DFT results

We ran r2SCAN on NaV2S2O (P4/mmm, #123) and found that its density is 3.311 g/cm³, its mean distance to the nearest neighbour is 2.366 Å, its lattice constant a is 3.905 Å, its lattice constant c is 6.742 Å and its mean distance from the Na site to its 22 nearest neighbours is 3.623 Å. We ran r2SCAN on Zr3RhFe2Al3 (P-62m) and found that its density is 6.514 g/cm³, its mean distance to the nearest neighbour is 2.600 Å, its lattice constant a is 7.025 Å, its lattice constant c is 3.395 Å and its mean distance from the Zr site to its 11 nearest neighbours is 2.881 Å.